Computed values

Calculations on K$_2$Y$_2$B$_2$P$_4$O$_{16}$(OH)$_2$ (P-1) with HSE06 yield a calculated band-gap energy of 7.51 eV.
With r2SCAN, we obtain for TiTa$_4$Nb$_4$ (I4/mmm) an E$_{form}$ of 0.02 eV atom⁻¹.
With r2SCAN, we obtain for Cs$_2$Pd$_2$Au (R-3m) a crystallographic density D$_x$ of 5.33 g/cm³, an energy above the convex hull of competing phases of -7 meV/atom, a cohesive energy of the solid of 2.78 eV atom⁻¹ and a DOS at the Fermi level of 0.51 per eV per atom.
With r2SCAN, we obtain for the fluorine interstitial (F$_\text{i}$) in LaPd$_2$Pt$_3$ (P6/mmm) a binding energy for single-F insertion of 2.98 eV, a ΔV on adding one F atom of 6.0 Å3 and a F-induced change in net cell magnetic moment (one atom added) of 0.00 μB.
Calculations on the Dy$_2$Au$_3$Ga$_5$ (011) surface (Cmc2$_1$) with r2SCAN yield a surface energy per unit area of 1.21 J/m2.
Calculations on Cs$_3$In$_2$Br$_7$ (I4/mmm) with r2SCAN yield a G of 7 GPa and a Young's modulus (Y) of 18 GPa.
Calculations on the (100) surface of Y5Ag2Si2 (Cmce) with r2SCAN yield a surface energy per unit area of 1.06 J/m2.
Calculations on W$_2$GaC (P6$_3$/mmc) with r2SCAN yield a crystallographic density D$_x$ of 14.09 g/cm³, an energy above the convex hull of competing phases of 225 meV/atom, a cohesive energy of the solid of 6.49 eV atom⁻¹ and a DOS at the Fermi level of 0.49 per eV per atom.
Calculations on Nb$_3$AlC (Cmcm) (temperature: 1600) with PET-MAD, by classical dynamics yield a mean α$_L$ (300–1600 K) from uMLIP molecular dynamics of 8.7 ×10⁻⁶ K⁻¹.
Calculations on Bi2(SO4)3 (C2/c) with r2SCAN yield a K$_0$ of 40 GPa.
With r²SCAN+U, we obtain for Mn2GaSbO6 (R3) a crystallographic density D$_x$ of 5.83 g/cm³ and an energy above the convex hull of competing phases of -11 meV/atom.
With HSE06+D3, we obtain for KNdCdTe$_3$ (Cmcm) (remark: 4f levels left out) a calculated band-gap energy of 1.89 eV.